Computed values

formula; case; method; remark; result
BCl3 adsorbed on bare monoclinic WO3(001); coverage 0.92 per nm², intact; r2SCAN+rVV10; -; "shortest adsorbate–surface Cl–W distance 2.73 Å; shortest adsorbate–surface B–O distance 1.45 Å; largest Δd(B-Cl) on adsorption 0.250 Å"
BCl3 adsorbed on bare tetragonal W2N(001), of the β-Mo2N type; coverage 0.68 per nm², intact; r2SCAN+rVV10; the surface is metastable, as it has a lower form; "shortest adsorbate–surface Cl–W distance 2.48 Å; shortest adsorbate–surface B–W distance 2.29 Å; largest Δd(B-Cl) on adsorption 0.308 Å"